Simulation summary

When NaCl-type AsY is calculated with PBEsol (remark: without LO-TO splitting), the maximum zone-center phonon frequency (no LO-TO splitting) is 191 cm⁻¹.
When F6Li2Ti (P42/mnm) is calculated with PBE (remark: without LO-TO splitting), the maximum zone-center phonon frequency (no LO-TO splitting) is 686 cm⁻¹.